Calculated properties

formula & space group & case & theory & remark & mean nearest-neighbor separation [Å] & film thickness (nucleus to nucleus) [Å] & shortest interatomic distance d$_{min}$ [Å] \\
\hline
rhombohedral CoMn (10-10) surface & R-3m, #166 & film thickness 5.6 Å & PBEsol & doubtful & 2.342 & 4.687 & 2.283 \\
monoclinic RuNi$_{7}$Si$_{4}$ (100) surface & C2/m, #12 & film thickness 10.1 Å & PBEsol & - & 2.289 & 9.725 & 2.234 \\
PdSn4 & Ccce & (110) surface, 11.2 Å film & r2SCAN & - & 2.722 & 10.23 & 2.690 \\
MnP-type IrSi (100) surface & Pnma, #62 & film thickness 11.1 Å & PBE & - & 2.395 & 10.03 & 2.362 \\